We ran HSE06 ΔSCF on r2SCAN+rVV10 geometries on an N atom (bonded to 2 C and Ti, and to Zr of the surface; one of 2 alike) of intact adsorbed Ti(NMe2)4 on clean m-ZrO2(-111) (coverage 0.75 per nm²) (remark: not checked against measurements) and found that its N 1s CLS vs. N bonded to 2 C and Ti in gaseous tetrakis(dimethylamido)titanium(IV) is -0.17 eV. When an N atom (bonded to 3 Si at 1.68 to 1.72 Å; 3.4 Å from the defect's centre; 3.8 Å into the amorphous Si3N4 from the other interface) at interstitial H (charge +1; 4.2 Å into the amorphous Si3N4 from the interface) in a stack of Si3N4/Si(001) is calculated with PBEsol ΔSCF on HSE06 geometries (remark: atoms' shifts narrowly missed their lab check; one small model of the interface), the E_B(N 1s, with defect) − E_B(N 1s, same atom without defect) is 0.80 eV, the ΔE_B^initial(N 1s) vs. the same atom without the defect is 0.76 eV and the final-state (screening) contribution to the N 1s binding energy shift relative to the same atom in the defect-free structure is 0.04 eV. When an N atom (in a molecule with no bond to the surface; bonded to 3 C and Al) of intact adsorbed AlH3(NMe3) on (101) face of alpha-cristobalite SiO2 carrying 4.9 hydroxyls per square nanometre as single silanols (coverage 0.61 per nm²) is calculated with PBEsol ΔSCF on r2SCAN+rVV10 geometries (remark: not checked against measurements), the core-level N 1s binding-energy shift (relative to N bonded to 3 C and Al in gaseous AlH3(NMe3)) is 0.15 eV.